First-principles data

NaYCd₂Te₂Se₂ (011̄2) in P3̄m1 | r²SCAN+rVV10 | E_surf 0.5 J/m2